Simulation summary

RbCoPuCl6 (space group C2) was studied in r2SCAN+U+rVV10, where its saturation magnetisation μ_0M_s equals 0.084 T. C12H16N2O12 (space group P-1) was studied in r2SCAN+rVV10, where its elastic constant C44 equals 17.6 GPa, its elastic constant C55 equals 31.1 GPa, its elastic constant C66 equals 11.8 GPa, its elastic constant C14 equals 10.7 GPa, its elastic constant C15 equals 23.7 GPa and its elastic constant C16 equals 12.7 GPa. CaAu4In (space group Cmcm) was studied in DFT-r2SCAN, where its imaginary dielectric function ε_2 (interband only) at 0.5 eV equals 103, its imaginary dielectric function ε_2 (interband only) at 0.75 eV equals 50, its imaginary dielectric function ε_2 (interband only) at 1 eV equals 34, its imaginary dielectric function ε_2 (interband only) at 1.25 eV equals 31, its imaginary dielectric function ε_2 (interband only) at 1.5 eV equals 26 and its imaginary dielectric function ε_2 (interband only) at 2 eV equals 14. NiIrGe2 (space group Pmc21) was studied in DFT-r2SCAN, where its average interband dielectric loss factor ε″ over the 800–2500 nm band equals 25. Ba2ZnIn3Sn4 (space group P-4m2) was studied in DFT-r2SCAN, where its plasma frequency equals 4.53 eV, its rms Fermi velocity ⟨v_F²⟩^(1/2) equals 9.83 ×10⁵ m/s, its ρλ equals 26.5 ×10⁻¹⁶ Ω m², its minimum plasma frequency equals 1.08 eV, its maximum plasma frequency equals 5.49 eV and its resistivity–mean free path product along the best axis equals 18.5 ×10⁻¹⁶ Ω m². Li2MnFe(BO3)2 (space group Cc) was studied in r2SCAN+U, where its avg. Bader vol. (Li) equals 3.0 Å³, its avg. Bader vol. (Mn) equals 10.8 Å³, its avg. Bader vol. (Fe) equals 10.7 Å³, its avg. Bader vol. (B) equals 1.5 Å³ and its avg. Bader vol. (O) equals 14.7 Å³. TeSe2O6 (space group R3) was studied in r2SCAN shifted to the HSE06 gap + SOC, where its computed onset–gap separation (E_onset − E_gap) equals 0.04 eV, its optical absorption edge at 10 μm⁻¹ (direct transitions only) equals 2.81 eV, its coefficient of direct absorption for 589 nm light equals 2.0 per μm and its ideal PCE at 0.5 μm absorber thickness (direct transitions only) equals 21.2 %. Within r2SCAN+U, SrMnP2O7 (space group P21/c) is found to have a principal EFG component V_zz at the Sr site of 2.34 ×10²¹ V/m², a strontium electric field gradient (EFG) asymmetry parameter of 0.45, an absolute value of the nuclear quadrupole coupling constant of strontium of 17.3 MHz, a highest-frequency Sr NQR line of 2.83 MHz, a principal EFG component V_zz at the Mn site of 6.36 ×10²¹ V/m² and a manganese electric field gradient (EFG) asymmetry parameter of 0.35. Within r2SCAN+rVV10, K2MoS4 (dipotassium tetrathiomolybdate) (space group Pnma) is found to have an avg. Bader vol. (K) of 21.2 Å³, an avg. Bader vol. (Mo) of 14.5 Å³ and an avg. Bader vol. (S) of 33.5 Å³. Within DFT-r2SCAN, Fe2Pd8Sb (space group C2/m) is found to have a saturation magnetisation μ_0M_s of 0.57 T and a degree of spin polarisation at the Fermi energy of -42 %. Sc3GaCN (space group P-3m1) was studied in DFT-r2SCAN, where its μ_C equals 0.14 μB. Sc6RhZn3 (space group P21/m) was studied in DFT-r2SCAN, where its plasma frequency equals 1.68 eV, its rms Fermi velocity ⟨v_F²⟩^(1/2) equals 1.83 ×10⁵ m/s, its ρλ equals 35.5 ×10⁻¹⁶ Ω m², its minimum plasma frequency equals 1.42 eV, its maximum plasma frequency equals 1.90 eV and its resistivity–mean free path product along the best axis equals 28.9 ×10⁻¹⁶ Ω m².